Calculated properties

| compound | case | theory | remark | core-level W 4f7/2 binding energy (from the Fermi level, calibrated to one measured line) [eV] | core-level W 4f7/2 binding-energy shift (relative to the substrate's own line) [eV] |
|---|---|---|---|---|---|
| bare W(110) surface | surface W atom (bonded to 10 W, and to 2 C of the adsorbate; 0.2 Å above the adsorbate-free surface's top heavy atom; one of 2 alike) beside intact adsorbed Mo(CO)6, coverage = 0.88/nm2 | RPBE ΔSCF on r2SCAN+rVV10 geometries | its lab check passed, but had no case like this; at best metastable, as a reacted form is lower | 31.51 | 0.12 |